First-principles data

When Fe5La3O12 garnet is calculated with r2SCAN+U, with faces that a learned potential relaxed and DFT didn't, the E_f (5 nm NP, from slabs relaxed by MLIP, not DFT) is -2.397 eV atom⁻¹.
When the (01-15) Re5ZrSc2 surface (R-3m) is calculated with r2SCAN meta-GGA, the surface formation energy is 2.83 J/m^2.
We ran r2SCAN+U on the (110) TiScCuO4 surface (C2/m) (on: cation) and found that its cation-site CO adsorption energy is -0.50 eV, its cation-site H2O adsorption energy is -0.91 eV and its relative energy of adsorption ΔEad(CO) − ΔEad(H2O) at a surface metal or metalloid ion is 0.42 eV.
When RbAlCl4 (Pnma) is calculated with HSE06 hybrid DFT, the calculated min. direct gap is 6.86 eV.
When the (111) surface of Ba2RhH6 (Fm-3m) is calculated with r2SCAN meta-GGA, the surface formation energy is 0.44 J/m^2.
We ran r2SCAN, harmonic on AgTaF6 (P42/mcm) and found that its lowest optical phonon frequency ω_opt(Γ) in r2SCAN (< 0 if imaginary) is -32 cm-1, its highest Γ-point phonon frequency without LO-TO splitting (r2SCAN) is 691 cm-1, its DFT (r2SCAN) frequency of the lowest-lying period-doubling lattice mode (imaginary taken as negative) is -41 cm-1, its largest imaginary phonon frequency (r2SCAN, given as negative, 0 if none) is -41 cm-1 and its maximum phonon frequency (r2SCAN) is 691 cm-1.
When HfMg2O4 (R-3m) is calculated with HSE06 hybrid DFT, the calculated electronic band gap is 5.63 eV.
We ran r2SCAN meta-GGA on the (001) Au2Os2Hf3 surface (I4/mmm) and found that its adsorption energy of intact H2O (r²SCAN) is -0.21 eV.